Calculated properties

Calculations on cyclo[CH(O)CHCH2CH2CHCH]_ads → cyclo[CH(O)CHCHCH2CHCH]_ads + H_ads at the iridium (100) surface with rev-vdW-DF2 (remark: not checked against measurements) yield a surface reaction energy ΔE, each adsorbate in its own cell of -0.56 eV.

With rev-vdW-DF2//r2SCAN+rVV10, we obtain for the ligand transfer F* + HI → I* + HF, which hands I to a top La atom (originally bonded to 9 F) on LaF3(0001) (1.33 nm² cell) (remark: not checked against measurements; other bonds change too) a reaction energy from the deepest bound state found to the separated products of 0.57 eV.

Calculations on the dissociation of adsorbed Si3H8 into adsorbed SiH3SiH2 and SiH3 on the Ru/Si-terminated (110) surface of CsCl-structured RuSi bearing 14.4 Si atoms per nm² (in-plane cell area 0.97 nm²) with optB88-vdW//rev-vdW-DF2 (remark: not checked against measurements; the surface itself rearranges) yield a surface reaction energy ΔE, each adsorbate in its own cell of -0.68 eV.

Calculations on the dissociation of adsorbed Ti(C6H6) into adsorbed Ti and adsorbed C6H6 on the mixed N/Ti-terminated TiN(100) surface with optB88-vdW//rev-vdW-DF2 (remark: this method puts whole depositions too far uphill) yield a surface reaction energy ΔE, each adsorbate in its own cell of 1.58 eV.

Calculations on the reaction Ge-Se + HCl → Ge-Cl + H-Se of one molecule with one Ge-Se bond in GeSe2 (amorphous) (single typical site: bond length 2.38 Å, Ge under attack with 4 Se neighbors, departing Se with 2 Ge neighbors and a bond angle of 80°) with r2SCAN on r2SCAN+rVV10 geometries (remark: the same calculation in r2SCAN+rVV10 missed its lab check on reaction energies; a learned potential made the glass) yield an overall reaction energy from the free gas molecule and guest-free glass to the product (negative if downhill) of 0.52 eV.

Calculations on the surface reaction COH_ads → OH_ads + C_ads at the Al/Ru-terminated (110) surface of RuAl with optB88-vdW//rev-vdW-DF2 (remark: not checked against measurements) yield a surface reaction energy ΔE, each adsorbate in its own cell of -0.53 eV.

With RPBE//rev-vdW-DF2, we obtain for the elementary step H2O* → OH* + H* on N(CH3)2-covered Mo(321) with 3.6 preadsorbed N(CH3)2 per nm² (in-plane cell area 1.11 nm²) (remark: not checked against measurements) a surface reaction energy ΔE, each adsorbate in its own cell of -1.63 eV.

With r2SCAN+rVV10, we obtain for the etch step (*Si)GeH(OH)2 + H(g) → *Si• + GeH2(OH)2(g) (H• breaking the last Ge-Si back bond, from the Ge side) on H-terminated Si(111) (one H per surface Si atom) (simulation cell of 1.15 nm²) (remark: not checked against measurements) an E_rxn (non-interacting products minus non-interacting reactants) of -0.73 eV, a ΔE_rxn from isolated reactants to adsorbed products (before desorption) of -0.97 eV and an E_des of the gaseous product of 0.23 eV.

With r2SCAN+rVV10//rev-vdW-DF2, we obtain for AlCl2I(a) → AlCl2(a) + I(a) on the Al-terminated (100) face of NiAl (remark: this method puts whole depositions too far uphill) a surface reaction energy ΔE, each adsorbate in its own cell of -0.13 eV.

With HSE06-D3(BJ)//r2SCAN+rVV10, we obtain for the ligand transfer F* + SiCl4 → Cl* + SiFCl3, which hands Cl to a top Mg atom (originally bonded to 5 F) on MgF2 (110) (surface area of 1.58 nm² per cell) (remark: not checked against measurements; the ligand ends on another atom) a reaction energy from the deepest bound state found to the separated products of 0.98 eV.

With optB88-vdW//rev-vdW-DF2, we obtain for the elementary step CH2CHCO* + * → CHCHCO* + H* on Ni(111) (remark: not checked against measurements) a surface reaction energy ΔE, each adsorbate in its own cell of -0.13 eV.

Calculations on CH3Br* → CH3* + Br* on Si-terminated HfSi(210) (b < c < a) with rev-vdW-DF2 (remark: not checked against measurements) yield a surface reaction energy ΔE, each adsorbate in its own cell of -1.23 eV.

With r2SCAN+rVV10//rev-vdW-DF2, we obtain for the reaction HfNBr3* → HfNBr2* + Br* on Hf/N-terminated HfN(100) (remark: this method puts whole depositions too far uphill) a surface reaction energy ΔE, each adsorbate in its own cell of 0.32 eV.

With HSE06-D3(BJ)//r2SCAN+rVV10 with a ωB97M-V cluster correction, we obtain for the etch step H(g) → H (on the site's neighbour Si), with none of the surface's bonds parted (the first reaction of H• near the Si-Si back bond of (*Si)2SiH2; once the site has reacted with 1 H2) on hydrogen-passivated Si0.5Ge0.5(100)-2×1 surface with a single H bonded to every dimer atom (near the site: one Si that starts bonded to Si at 2.35, Si at 2.36, Si at 2.39 and Ge at 2.41 Å, 1.22 nm² cell) (remark: not checked against measurements; one random arrangement of the alloy) a ΔE (separated reactants → product) of -0.59 eV.

Calculations on the reaction CH3OH* → CH3O* + H* on Rh(111) precovered with 1.3 acac per nm² (1.57 nm² cell, acac: acetylacetonate) with r2SCAN+rVV10//rev-vdW-DF2 (remark: not checked against measurements; the slab's lower magnetic state isn't used) yield a surface reaction energy ΔE, each adsorbate in its own cell of -0.12 eV.

Calculations on the SiHF* → SiH* + F* elementary reaction on Si-terminated ZrSi2 ((021) facet, axes c < a < b) with RPBE//rev-vdW-DF2 (remark: not checked against measurements) yield a surface reaction energy ΔE, each adsorbate in its own cell of -0.21 eV.